Q: What does HISS give for interstitial hydrogen in amorphous indium silicon zinc oxide (In:Si:Zn = 3:1:2) (145-atom sample no. 6, Fermi level at the conduction band minimum, against ½H2) (remark: a learned potential made the glass; not checked against measurements; includes a lasting rearrangement of the glass)?
A: The formation energy at the most stable site (charge -1, as a hydroxyl beside two trapped electrons) is -0.71 eV.

Task: estimate the DD-PBE0 result for interstitial hydrogen in amorphous indium tin zinc oxide (In:Sn:Zn = 4:1:1) (150-atom sample no. 4, Fermi level at the conduction band minimum, against ½H2) (remark: a learned potential made the glass; not checked against measurements; includes a lasting rearrangement of the glass).
Answer: formation energy at the most stable site (charge -1, as a hydroxyl beside two trapped electrons) 0.23 eV

Task: estimate the HISS result for interstitial hydrogen in amorphous indium tin zinc oxide (In:Sn:Zn = 3:1:2) (145-atom sample no. 3, Fermi level at the conduction band minimum, against ½H2) (remark: a learned potential made the glass; not checked against measurements).
Answer: formation energy at the most stable site (charge +1) -1.03 eV, formation energy at the most stable site (charge -1, counting only the hydride at -1) 0.77 eV and formation energy at the most stable site (charge -1, as a hydroxyl beside two trapped electrons) -0.15 eV

Task: estimate the HSE06 (relaxed in HSE06) result for interstitial H in amorphous In-W oxide (In:W = 14:1) (156-atom sample no. 4, Fermi level at the conduction band minimum, against ½H2) (remark: a learned potential made the glass; not checked against measurements; includes a lasting rearrangement of the glass).
Answer: formation energy at the most stable site (charge -1, as a hydroxyl beside two trapped electrons) -0.18 eV

Task: estimate the DD-PBE0 result for a-Sn-Zn-O (Sn:Zn = 1:2) containing an H_i defect (154-atom sample no. 6, Fermi level at the conduction band minimum, against ½H2) (remark: a learned potential made the glass; not checked against measurements).
Answer: formation energy at the most stable site (charge +1) -0.61 eV, formation energy at the most stable site (charge -1, counting only the hydride at -1) 0.11 eV and formation energy at the most stable site (charge -1, as a hydroxyl beside two trapped electrons) -0.30 eV

Task: estimate the HSE06 result for interstitial H in amorphous In-Si oxide (In:Si = 14:1) (152-atom sample no. 3, Fermi level at the conduction band minimum, against ½H2) (remark: a learned potential made the glass; not checked against measurements; the trap may ionise in a larger cell; includes a lasting rearrangement of the glass).
Answer: formation energy at the most stable site (charge -1, as a hydroxyl beside two trapped electrons) 0.24 eV

Task: estimate the HSE06 (relaxed in HSE06) result for interstitial hydrogen in amorphous indium tungsten zinc oxide (In:W:Zn = 3:1:2) (155-atom sample no. 2, Fermi level at the conduction band minimum, against ½H2) (remark: a learned potential made the glass; not checked against measurements; includes a lasting rearrangement of the glass).
Answer: formation energy at the most stable site (charge -1, as a hydroxyl beside two trapped electrons) -0.98 eV

Task: estimate the DD-PBE0 result for a-In-Zn-O (In:Zn = 1:1) containing an H_i defect (162-atom sample no. 5, Fermi level at the conduction band minimum, against ½H2) (remark: a learned potential made the glass; not checked against measurements; includes a lasting rearrangement of the glass).
Answer: formation energy at the most stable site (charge -1, as a hydroxyl beside two trapped electrons) 0.02 eV

Q: What does r2SCAN give for interstitial hydrogen in amorphous indium gallium tin oxide (In:Ga:Sn = 4:1:1) (155-atom sample no. 4, Fermi level at the conduction band minimum, against ½H2) (remark: a learned potential made the glass; not checked against measurements)?
A: The formation energy at the most stable site (charge +1) is -1.71 eV and the formation energy at the most stable site (charge -1, counting only the hydride at -1) is 1.11 eV.

Q: What does HSE06 give for interstitial H in amorphous In-Hf-Zn oxide (In:Hf:Zn = 3:1:2) (145-atom sample no. 2, Fermi level at the conduction band minimum, against ½H2) (remark: a learned potential made the glass; not checked against measurements)?
A: The formation energy at the most stable site (charge +1) is -0.78 eV, the formation energy at the most stable site (charge -1, counting only the hydride at -1) is 0.65 eV and the formation energy at the most stable site (charge -1, as a hydroxyl beside two trapped electrons) is 0.52 eV.

Task: estimate the HISS result for a-In-Mg-O (In:Mg = 5:1) containing an H_i defect (145-atom sample no. 2, Fermi level at the conduction band minimum, against ½H2) (remark: a learned potential made the glass; not checked against measurements; includes a lasting rearrangement of the glass).
Answer: formation energy at the most stable site (charge -1, as a hydroxyl beside two trapped electrons) -0.43 eV

Task: estimate the DD-PBE0 result for a-Sn-Zn-O (Sn:Zn = 1:1) containing an H_i defect (155-atom sample no. 5, Fermi level at the conduction band minimum, against ½H2) (remark: a learned potential made the glass; not checked against measurements).
Answer: formation energy at the most stable site (charge +1) -0.79 eV and formation energy at the most stable site (charge -1, counting only the hydride at -1) 0.43 eV

Task: estimate the DD-PBE0 result for interstitial H in amorphous In-Ga-Zn oxide (In:Ga:Zn = 2:1:1) (171-atom sample no. 5, Fermi level at the conduction band minimum, against ½H2) (remark: a learned potential made the glass; not checked against measurements).
Answer: formation energy at the most stable site (charge -1, counting only the hydride at -1) 0.35 eV

Q: What does HSE06 give for interstitial hydrogen in amorphous indium gallium zinc oxide (In:Ga:Zn = 4:2:3) (168-atom sample no. 2, Fermi level at the conduction band minimum, against ½H2) (remark: a learned potential made the glass; not checked against measurements; includes a lasting rearrangement of the glass)?
A: The formation energy at the most stable site (charge -1, as a hydroxyl beside two trapped electrons) is 0.30 eV.

Q: What does HISS give for interstitial hydrogen in low-density amorphous InGaZnO4 (5.24 g/cm³) (168-atom sample no. 6, Fermi level at the conduction band minimum, against ½H2) (remark: a learned potential made the glass; not checked against measurements)?
A: The formation energy at the most stable site (charge +1) is -0.63 eV.

Q: What does DD-PBE0 give for a-In-Sn-O (In:Sn = 9:1) containing an H_i defect (153-atom sample no. 3, Fermi level at the conduction band minimum, against ½H2) (remark: a learned potential made the glass; not checked against measurements; includes a lasting rearrangement of the glass)?
A: The formation energy at the most stable site (charge -1, as a hydroxyl beside two trapped electrons) is 0.47 eV.